Crystal	System	Theory	Remark	Result
an O vacancy near the interface of SiO2 on the polar faces of GaN	2.5 Å into the amorphous SiO2 from interface 1, the Ga face, (0001), of GaN against SiO2, at a site bonded to 2 Si	DFT-HSE06	one site in one model; a metastable level; this method missed its lab check; includes rebonding	defect level above the GaN VBM for a change of charge from +1 to 0 with atoms frozen in the initial-state geometry 2.81 eV; E_rel (q: +1 → 0, after the vertical transition) 1.98 eV; defect level above the GaN VBM for a change of charge from 0 to +1 with atoms frozen in the initial-state geometry -0.21 eV; E_rel (q: 0 → +1, after the vertical transition) 1.04 eV; 1D configuration coordinate offset ΔQ, charge states +1/0 2.7 amu^½ Å
vacant N site near the boundary between Al2O3 and GaN(0001)	1.5 Å deep in GaN from interface 1, the Ga-polar (0001) face of GaN in contact with Al2O3, 4-fold Ga coordinated	DFT-HSE06	one site in one model; a metastable level; this method missed its lab check	defect level above the GaN VBM for a change of charge from 0 to -1 with atoms frozen in the initial-state geometry 3.59 eV; E_rel (q: 0 → -1, after the vertical transition) 0.85 eV; defect level above the GaN VBM for a change of charge from -1 to 0 with atoms frozen in the initial-state geometry 1.87 eV; E_rel (q: -1 → 0, after the vertical transition) 0.87 eV; 1D configuration coordinate offset ΔQ, charge states 0/-1 3.2 amu^½ Å
N vacancy near the Si3N4/polar-GaN interfaces	depth 4.0 Å in a-Si3N4 from interface 2 with the N face (000-1) of GaN, site with 3 Si neighbours	DFT-HSE06	one site in one model; a metastable level; the defect moves or rebonds away from this site; this method missed its lab check; includes rebonding	defect level above the GaN VBM for a change of charge from 0 to -1 with atoms frozen in the initial-state geometry 4.10 eV; E_rel (q: 0 → -1, after the vertical transition) 1.50 eV; defect level above the GaN VBM for a change of charge from -1 to 0 with atoms frozen in the initial-state geometry 0.98 eV; E_rel (q: -1 → 0, after the vertical transition) 1.62 eV; 1D configuration coordinate offset ΔQ, charge states 0/-1 8.1 amu^½ Å
H interstitial near the interface of fully strained Al0.25Ga0.75N on GaN(0001)	5.0 Å into the Al0.25Ga0.75N from interface 1, the Ga face, (0001), of GaN against Al0.25Ga0.75N, bonded to 1 N at charge +1, bonded to 1 Al + 2 Ga at charge -1	DFT-HSE06	one site in one model; one charge is only metastable; this method missed its lab check; includes rebonding	defect level above the GaN VBM for a change of charge from 0 to +1 with atoms frozen in the initial-state geometry 0.08 eV; E_rel (q: 0 → +1, after the vertical transition) 3.50 eV; 1D configuration coordinate offset ΔQ, charge states +1/0 5.9 amu^½ Å
H interstitial near the interface of fully strained Al0.5Ga0.5N on GaN(0001)	5.3 Å inside GaN from interface 1, where its (0001) Ga face meets Al0.5Ga0.5N, bonds to 1 N in charge state +1 and to 3 Ga in charge state -1	DFT-HSE06	one site in one model; one charge is only metastable; this method missed its lab check; includes rebonding	defect level above the GaN VBM for a change of charge from 0 to +1 with atoms frozen in the initial-state geometry 0.03 eV; E_rel (q: 0 → +1, after the vertical transition) 3.76 eV; 1D configuration coordinate offset ΔQ, charge states +1/0 7.4 amu^½ Å